Computed values

B2GP-PLYP-D3(BJ)//ωB97X-D3(BJ) run on gas-phase ion-pair formation e⁻ + furan → C4H3O⁺ (SMILES [c]1ccoc1) + H⁻ + e⁻ (remark: not checked against measurements) finished: thermochemical threshold energy at 0 K = 13.48 eV
B2GP-PLYP-D3(BJ)//ωB97X-D3(BJ) run on S-loss channel forming CrS2⁻ in DEA to gaseous CrS3 (remark: not checked against measurements) finished: thermochemical threshold energy at 0 K = -0.30 eV
PBE0-D3(BJ)//ωB97X-D3(BJ) run on the gas-phase dissociative electron attachment e⁻ + Hthd → (CH3)2CC(OH)CHC(O)C(CH3)3 + CH3⁻, parent molecule: 2,2,6,6-tetramethyl-3,5-heptanedione (enol) (remark: not checked against measurements) finished: thermochemical threshold energy at 0 K = 3.04 eV
CCSD(T)//ωB97X-D3(BJ) run on gas-phase dissociative electron attachment e⁻ + GaH3(SMe2) → GaH3⁻ + Me2S (remark: not checked against measurements) finished: thermochemical threshold energy at 0 K = 0.44 eV
CCSD(T)//ωB97X-D3(BJ) run on gas-phase dissociative ionization e⁻ + AlMe(SiH3) → AlMe + SiH3⁺ + 2 e⁻ (remark: not checked against measurements) finished: thermochemical threshold energy at 0 K = 9.49 eV
ωB97M-V//ωB97X-D3(BJ) run on gas-phase ion-pair formation e⁻ + SiF(NHMe) → SiF⁻ + NHMe⁺ (rearranged) + e⁻ (remark: not checked against measurements) finished: thermochemical threshold energy at 0 K = 9.64 eV
r²SCAN-D4//ωB97X-D3(BJ) run on gas-phase ion-pair formation e⁻ + TiCpBr → TiBr⁺ + Cp⁻ + e⁻ (remark: not checked against measurements; an electronic state is unsure) finished: thermochemical threshold energy at 0 K = 9.81 eV
PBE0-D3(BJ)//ωB97X-D3(BJ) run on gas-phase dissociative electron attachment e⁻ + Al(acac)3 → Al(acac)2 + acac⁻, acac: acetylacetonato (remark: not checked against measurements) finished: thermochemical threshold energy at 0 K = 1.61 eV
ωB97M-V//ωB97X-D3(BJ) run on the gas-phase dissociative ionization e⁻ + GeCpCl3 → GeCl3 + Cp⁺ + 2 e⁻ (remark: not checked against measurements) finished: thermochemical threshold energy at 0 K = 10.86 eV
PBE0-D3(BJ)//ωB97X-D3(BJ) run on gas-phase dissociative electron attachment e⁻ + AlMe2(PH3) → AlMe2⁻ + PH3 (remark: not checked against measurements) finished: thermochemical threshold energy at 0 K = -0.27 eV
r²SCAN-D4//ωB97X-D3(BJ) run on gas-phase dissociative electron attachment e⁻ + Ru(allyl)Br(CO)3 → Ru(allyl)(CO)3⁻ + Br (remark: not checked against measurements) finished: thermochemical threshold energy at 0 K = 0.82 eV
PBE0-D3(BJ)//ωB97X-D3(BJ) run on gas-phase dissociative electron attachment e⁻ + MgCl(OEt) → MgCl⁻ + OEt (remark: not checked against measurements; a structure keeps a stray imaginary mode) finished: thermochemical threshold energy at 0 K = 2.21 eV